LDA run on Sn₂Zn₃SeTe₄ (R3̄m) (remark: doubtful) finished: density of states within about 0.2 eV of the Fermi level = 0.221 states/eV per atom